{"formula": "β-Ga2O3", "sg": "C2/m", "case": "vacancy–Li complex (V_O–Li_Ga), charge -1, spin 1/2, on the O site with 3 Ga at a mean 1.91 Å and the Ga site with 6 O at a mean 2.00 Å, about C1 symmetry, nucleus: Ga with 3 O at 1.85 to 1.90 Å, with the most spin", "xc": "DD-PBE0 on HSE06 geometries", "remark": "this charge is never the stable one", "e²qQ/h for ⁶⁹Ga [MHz]": -11.7, "Voronoi spin population of the atom [electrons]": 0.526}
{"formula": "wurtzite GaN", "sg": "P63mc", "case": "Mg on Ga's site next to Zn on Ga's site, charge -1, spin 1/2, about C1 symmetry, nucleus: Ga with 4 N at 1.92 to 1.95 Å, 1.92 Å from the atom with the most spin, mean of 2 alike", "xc": "PBEsol on HSE06 geometries", "remark": "the sign means little, as η is near 1", "e²qQ/h for ⁶⁹Ga [MHz]": 4.72}